Within PBEsol, Sr4Cu4Si7Ge (Cm) is found to have an average bond length from Si to its 3 closest atoms of 2.414 Å and an average bond length from Ge to its 3 closest atoms of 2.459 Å.

Hf4Ni4Si5Ge3 (Cm) was studied in PBEsol, where its average bond length from Si to its 3 closest atoms equals 2.283 Å and its average bond length from Ge to its 3 closest atoms equals 2.314 Å.

Within r2SCAN, Hf3Ni2Si4 (C2/m) is found to have an average bond length from Si to its 3 closest atoms of 2.312 Å.